{"formula": "tetragonal CsKAgTlCl₆", "sg": "P4/nmm", "xc": "GGA-PBE", "remark": "doubtful: it includes the strain energy of another functional's geometry", "energy of formation [eV/atom]": -1.30}
{"formula": "K4Sb3Br3", "sg": "Cm", "xc": "PET-OMAD-S (machine-learned potential)", "energy of formation [eV/atom]": -0.96}
{"formula": "cubic AuInFe₄Se₈", "sg": "F-43m", "xc": "GGA-PBEsol", "energy of formation [eV/atom]": -0.23}
{"formula": "In2GaP2Sb", "sg": "P3m1", "xc": "PET-OMAD-S (machine-learned potential)", "energy of formation [eV/atom]": -0.12}
{"formula": "orthorhombic Sm₉Co₅Si₈", "sg": "Immm", "xc": "GGA-PBE", "energy of formation [eV/atom]": -0.63}
{"formula": "Au5Zn", "sg": "R32", "xc": "GGA-PBEsol", "energy of formation [eV/atom]": -0.08}
{"formula": "rhombohedral Li₂TaVO₆", "sg": "R-3", "xc": "GGA-PBEsol", "energy of formation [eV/atom]": -2.53}
{"formula": "NdFe6SnGe5", "sg": "Cmcm", "xc": "GGA-PBE", "energy of formation [eV/atom]": -0.21}
{"formula": "rhombohedral Fe₂CoPt", "sg": "R3m", "xc": "r2SCAN meta-GGA", "remark": "doubtful: it includes the strain energy of another functional's geometry", "energy of formation [eV/atom]": -0.06}
{"formula": "MgSnO2", "sg": "P4/nmm", "xc": "GGA-PBEsol", "remark": "doubtful: it includes the strain energy of another functional's geometry", "energy of formation [eV/atom]": -1.79}
{"formula": "tetragonal HfWO₅", "sg": "I4mm", "xc": "GGA-PBE", "remark": "doubtful: it includes the strain energy of another functional's geometry", "energy of formation [eV/atom]": -2.64}
{"formula": "trigonal ordered In₀.₅Ga₀.₅Sb", "sg": "P3m1", "xc": "GGA-PBEsol", "energy of formation [eV/atom]": -0.07}
{"formula": "cubic ThNi₂", "sg": "Fd-3m", "xc": "r2SCAN meta-GGA", "energy of formation [eV/atom]": -0.29}
{"formula": "LiLaVO4", "sg": "P4/nmm", "case": "spins ferromagnetic", "xc": "GGA-PBE", "energy of formation [eV/atom]": -2.72}
{"formula": "Sn2CGe", "sg": "Pmn21", "xc": "TPSS", "remark": "doubtful: it includes the strain energy of another functional's geometry", "energy of formation [eV/atom]": 0.50}
{"formula": "TaSi2CGe2", "sg": "Cm", "xc": "PET-OMAD-S (machine-learned potential)", "energy of formation [eV/atom]": 0.29}